Computed values

Cd3HgTe4 (Pc, no. 7); PBE0-1/3 (remark: doubtful: it includes the strain energy of another functional's geometry); ΔE vs. I-42m order -0.267 meV/atom
Cu2HgSnTe4 (Ama2, no. 40); BLYP; ΔE vs. I-42m order 11.13 meV/atom
Mg2CuGaSe4 (Aem2); r2SCAN; ΔE vs. I-42m order 10.08 meV/atom
Cu2CdSnS4 (copper cadmium tin sulfide) (C2, no. 5); WC (remark: doubtful: it includes the strain energy of another functional's geometry); ΔE vs. I-42m order 1.350 meV/atom
Cu3AsS4 (Pmm2, no. 25); HSE06 (remark: doubtful: it includes the strain energy of another functional's geometry); ΔE vs. I-42m order 133.6 meV/atom
Li2HgSiSe4 (Ama2); LAK (remark: doubtful: it includes the strain energy of another functional's geometry); ΔE vs. I-42m order 11.84 meV/atom
AuCu2GaTe4 (Pmm2, no. 25); r2SCAN-L (remark: doubtful: it includes the strain energy of another functional's geometry); ΔE vs. I-42m order 4.987 meV/atom
Cu3SbTe4 (Pmm2), Amm2 order; PET-OMat-S (machine-learned potential); ΔE vs. I-42m order 39.80 meV/atom
AgZn2GaS4 (Aem2, no. 39); r2SCAN-L (remark: doubtful: it includes the strain energy of another functional's geometry); ΔE vs. I-42m order 22.23 meV/atom
Ag2Li2TiS4 (Cm, no. 8); r2SCAN (remark: doubtful: it includes the strain energy of another functional's geometry); ΔE vs. I-42m order -18.46 meV/atom
LiNaAl2Se4 (Amm2, no. 38); PBEsol; ΔE vs. I-42m order 7.128 meV/atom
ZnIn2SnSb4 (Pmm2); r2SCAN; ΔE vs. I-42m order 18.57 meV/atom